Simulation summary

Formula & Symmetry & Method & Result \\
\hline
tetragonal ZrTi₂Ta & P4/mmm, no. 123 & r2SCAN meta-GGA & field gradient Vzz (Zr) -5.51 ×10²¹ V/m²; field gradient's asymmetry (Zr) 0.00; quadrupole coupling size (Zr) 23.4 MHz; highest NQR line (Zr) 7.03 MHz; field gradient Vzz (Ti) 0.81 ×10²¹ V/m²; field gradient's asymmetry (Ti) 0.00 \\
rhombohedral Y₈P₃OS₄ & R3̄m, no. 166 & r2SCAN meta-GGA & plasma frequency 3.97 eV; rms Fermi velocity 6.18 ×10⁵ m/s; resistivity times mean free path 20.7 ×10⁻¹⁶ Ω m²; lowest plasma frequency 3.58 eV; highest plasma frequency 4.15 eV; resistivity times mean free path along best axis 19.2 ×10⁻¹⁶ Ω m² \\
tetragonal SrNiCuSi₂ & I4̄m2, no. 119 & r2SCAN meta-GGA & resistivity times mean free path along worst axis 10.8 ×10⁻¹⁶ Ω m² \\
orthorhombic Ca₂VO₃ & Immm, no. 71 & r2SCAN meta-GGA & Neel temperature 154 K; mean field temperature 372 K; Curie Weiss temperature -390 K; magnon bandwidth 69 meV; fastest magnon speed 28 km/s; slowest magnon speed 1.4 km/s \\
orthorhombic MgAgAl₂ & Cmcm, no. 63 & r2SCAN meta-GGA & nearest neighbours (Ag–Al) 2.63 Å; nearest neighbours (Mg–Ag) 2.72 Å \\
rhombohedral Y₃CrO₆ & R3̄, no. 148 & r2SCAN+U & field gradient Vzz (Y) -6.15 ×10²¹ V/m²; field gradient's asymmetry (Y) 0.35 \\
tetragonal Rb₂CaCrCl₆ & I4/mmm, no. 139 & r2SCAN+U+rVV10 & electron mass (in the ab plane) 1.5 m_e \\
tetragonal Mg₃Ag₄In & P4/mmm, no. 123 & r2SCAN meta-GGA & mean Bader charge (Mg) 1.56 e; mean Bader charge (Ag) -1.18 e; mean Bader charge (In) 0.04 e \\
Pd3Au2Zn & Cmmm & r2SCAN meta-GGA & states at the Fermi level per eV per atom of its element (Pd 4d) 0.15; states at the Fermi level per eV per atom of its element (Au 5d) 0.088; states at the Fermi level per eV per atom of its element (Zn 3d) 0.004 \\
In2O(AsO4) & P-1 & r2SCAN meta-GGA & elastic constant (C24) 11.3 GPa; elastic constant (C25) -1.0 GPa; elastic constant (C26) 1.7 GPa; elastic constant (C34) 15.6 GPa; elastic constant (C35) -3.5 GPa; elastic constant (C36) 7.0 GPa \\
monoclinic La₃Au₇Si₄ & C2/m, no. 12 & r2SCAN meta-GGA & colour CIELAB (L*) 79; colour CIELAB (a*) 0.00; colour CIELAB (b*) 2; colour CIELAB (C*) 2 \\
tetragonal FePa₄O₁₀ & I4/m, no. 87 & HSE06 hybrid DFT & calculated gap of one spin 3.72 eV \\
LiGdPdSn & F-43m & r2SCAN + SOC & orbital moments (spins along [1 −1 1], Pd) 0.006 μB; orbital moments (spins along [110], Pd) 0.001 μB \\
tetragonal ordered Ba₀.₅Sr₀.₅Mg₀.₅Zn₀.₅ & P4mm, no. 99 & r2SCAN meta-GGA & width of hyperbolic range 0.00 eV; mean interband ε2 from 800 to 2500 nm 32 \\
Y2Pd3ZnAl4 & P-4m2 & r2SCAN meta-GGA & volume 18 Å³/atom \\
Y2NbRuSi2 & P-4m2 & r2SCAN meta-GGA & log moment slope with log volume 1.71; hydrostatic bulk modulus 109 GPa \\